Simulation summary

[HSE06 ΔSCF on r2SCAN geometries] amorphous InGaZnO₄, In atom (with a share of the trapped electrons; neighbours O at 2.08, 2.13 and 2.15 Å; nearest metal Ga at 2.66 Å; 4.68 Å from the defect) at interstitial H (charge -1; as a hydroxyl; nearest metals Zn at 2.4 Å, Zn at 2.4 Å, Zn at 2.5 Å, In at 2.7 Å and Ga at 2.8 Å) (remark: not checked against measurements; a learned potential made the glass; metals trap two of the electrons, and in HSE06 such forms are almost never as stable as charge +1; includes a lasting rearrangement of the glass; without the cell's charged background, about 0.2 eV higher per unit of positive charge): core-level In 3d binding-energy shift (relative to its element's mean in the defect-free film) = -0.26 eV